Formula; Space group; Theory; Debye temperature from elastic constants [K]
NiHfSi2; Pmn21, #31; PBEsol; 398.6
GaAlSrTe4; I222, #23; SevenNet-0 (machine-learned potential); 153.2
InAu3AgLa; R3m, #160; PBEsol; 185.8
GaZnBa2; P4/mmm, #123; HSE06; 187.9
HfSc2N3; Immm, #71; PBEsol; 716.7
CdHgZn2Se4; Cm; PET-OMat-S (machine-learned potential); 203.4
Ga2MgGeN4; Pmm2, #25; PBEsol; 605.1
SrBaS2O6; R-3, #148; HSE06; 262.5
Co2SbAsSe2; P21; PBEsol; 438.4
MoZrN2; P-6m2, #187; PBEsol; 610.0
Y4SrBa2O9; R3, #146; PBEsol; 388.1
BaMgOPo; P63mc; PBEsol; 202.1
YK3I6; R-3, #148; PBEsol; 95.11
PtSr2H4; I4/mmm, #139; BEEF-vdW; 255.7
Ag2CaBaTe2F2; P4mm, #99; PBEsol; 213.3
sodium metaborate; C2/c, #15; rVV10; 491.5